Simulation summary

GaMn₂C (C2/m) was studied in HSE06 (remark: doubtful; without LO-TO splitting), where its highest phonon wavenumber at q = 0 (without LO–TO splitting) equals 568 cm-1. Ge₂SSeTe₂ (Pm) was studied in r2SCAN+rVV10 (remark: without LO-TO splitting), where its highest phonon wavenumber at q = 0 (without LO–TO splitting) equals 296 cm-1. Within r²SCAN, Zn3Mg2STe4 (R3m) (on the lattice of Cd3Mg2STe4) (remark: without LO-TO splitting) is found to have a highest phonon wavenumber at q = 0 (without LO–TO splitting) of 320 cm-1. TlCaO₆I (P312) was studied in r2SCAN+D3(BJ)-ATM (remark: without LO-TO splitting), where its highest phonon wavenumber at q = 0 (without LO–TO splitting) equals 696 cm-1. Within EAM (force field), PtNiMo₂Ti₈ (I4/mmm) (remark: without LO-TO splitting) is found to have a highest phonon wavenumber at q = 0 (without LO–TO splitting) of 291 cm-1. Ac₂SeSBr₂ (P-4m2) (ε_biax = +1.5% in the (001) plane) was studied in r²SCAN (remark: without LO-TO splitting), where its highest phonon wavenumber at q = 0 (without LO–TO splitting) equals 207 cm-1. Within PBEsol, ordered Ta₀.₅Nb₀.₅Mo₂ (P-3m1) (remark: without LO-TO splitting) is found to have a highest phonon wavenumber at q = 0 (without LO–TO splitting) of 258 cm-1. Bi₂SrO₆ (P-31m) (at a pressure of 3 GPa) was studied in PBEsol (remark: without LO-TO splitting), where its highest phonon wavenumber at q = 0 (without LO–TO splitting) equals 578 cm-1.